First-principles data

Q: What does PBEsol give for the S_Cl defect in trigonal cesium hexachloroplutonate(IV) (Cs₂PuCl₆) (space group No. 164) (1 out of 18)?
A: The total magnetic moment per cell is 11 Bohr magnetons and the max. atomic spin moment m_s is 3.950 Bohr magnetons.

Task: estimate the PBEsol result for the Au_Sn defect in tetragonal distrontium stannate (Sr₂SnO₄) (space group No. 138) (1 out of 4) (remark: doubtful: the moment doesn't fit the electron count, so bands are partly filled on this k-mesh).
Answer: total magnetic moment per cell 0.778 Bohr magnetons and max. atomic spin moment m_s 0.279 Bohr magnetons

Q: What does r²SCAN give for the (100) face of tetragonal Sc₂YN₃ (space group No. 129) (4.9 Å thick layer)?
A: The surface energy γ is 2.91 J m⁻².

Task: estimate the HSE06+D3 result for an atomically thin sheet of trigonal PdLi₂I₆ (space group No. 162) (thickness of 2 layers).
Answer: avg. NN distance r_NN 2.729 Å, thickness between the outermost atoms 10.19 Å and mean layer spacing 7.038 Å